First-principles data

r²SCAN predicts that Au5Cu4Ge(101) (P4/mmm) (6.1 Å film) has a workfunction of 4.61 eV.
r²SCAN predicts that the (010) surface of MgRhSi2 (Cmcm) (13.4 Å film) has a workfunction of 3.69 eV.
PBEsol gives Rh8Sb2Zr(001) (Immm) (12.1 Å film) a workfunction of 4.87 eV.
r²SCAN gives the (100) surface of Ti3Co (Imm2) (4.3 Å film) (remark: doubtful) a workfunction of 3.52 eV.
optB86b-vdW predicts that Al6Au2Pd(001) (Immm) (12.6 Å film) has a workfunction of 4.66 eV.
HISS predicts that the (110) surface of ZrCu2Ga (Fm-3m) (4.3 Å film) has a workfunction of 4.09 eV.
TM predicts that the (11-20) surface of BaMgAgGa (R3m) (9.4 Å film) has a workfunction of 3.24 eV.
r²SCAN gives Ga2In2Mg(100) (P4/mbm) (3.6 Å film) (remark: doubtful) a workfunction of 3.79 eV.
GAM gives the (100) surface of CeTiGe (P4/nmm) (4.0 Å film) (remark: doubtful) a workfunction of 2.97 eV.
r²SCAN predicts that dinickel boride(311) (Fm-3m) (8.7 Å film) has a workfunction of 4.51 eV.
MVS predicts that AlMgNiRu(110) (F-43m) (8.4 Å film) has a workfunction of 4.35 eV.
r²SCAN predicts that a (110) film of Co2PtNi2 (about 7 Å thick (on the ordered crystal's own axes), with Pd for the outermost Pt) has a workfunction of 4.63 eV.
PBEsol gives the (101) surface of NbCrN (P4/nmm) (8.3 Å film) a workfunction of 4.22 eV.
HSE06 gives GaPt2SbTi2(110) (I-42d) (6.4 Å film) a workfunction of 4.22 eV.
PBEsol predicts that the (100) surface of Pd7InSb2 (I4/mmm) (6.0 Å film) has a workfunction of 4.50 eV.
HSE06 predicts that CoSiZr(100) (P4/nmm) (5.6 Å film) has a workfunction of 3.86 eV.
HSE06 gives Ag9Cu(110) (P4/m) (13.5 Å film) a workfunction of 3.93 eV.
mBEEF predicts that AlMgNi2(110) (Fm-3m) (10.3 Å film) has a workfunction of 4.45 eV.
PBEsol predicts that B2W3(101) (P4/mbm) (9.7 Å film) has a workfunction of 4.33 eV.
HSE06 predicts that the (010) surface of ScHf3Pt2 (Pmc21) (8.1 Å film) has a workfunction of 3.55 eV.
mTASK predicts that a (10-10)-cut slab of Cu3Ga2Pd4 (about 7 Å thick (on the ordered crystal's own axes), with Ag for the outermost Cu) has a workfunction of 3.80 eV.
PBEsol predicts that the (11-20) surface of Ta2WMoC4 (P3m1) (4.4 Å film) has a workfunction of 4.27 eV.
PBEsol gives the (110) surface of La5Ag4Cu (P4/mmm) (10.4 Å film) a workfunction of 2.85 eV.
r2SCAN+SOC predicts that AgCuLaY(110) (F-43m) (12.7 Å film) has a workfunction of 2.98 eV.
PBEsol gives Al3Cu2Ni2(11-20) (R3m) (5.4 Å film) a workfunction of 4.41 eV.
BLYP gives a (101) film of Mg2Y3Sc (about 14 Å thick ({301} on the underlying tetragonal axes), with In for the outermost Mg) a workfunction of 2.48 eV.
HISS predicts that MgRu2V(110) (P4/mmm) (8.4 Å film) has a workfunction of 4.49 eV.
r²SCAN gives Ir5Rh4(001) (I4/mmm) (3.8 Å film) a workfunction of 5.36 eV.
HSE06 gives Pt5Ti(100) (Cmmm) (7.7 Å film) a workfunction of 5.11 eV.
PBEsol predicts that IrRh(110) (Pmmn) (11.0 Å film) has a workfunction of 5.50 eV.
r²SCAN gives a (311)-cut slab of nickel disilicide (about 15 Å thick) a workfunction of 4.98 eV.
optB86b-vdW predicts that La3Pd(110) (Cmcm) (11.0 Å film) has a workfunction of 2.90 eV.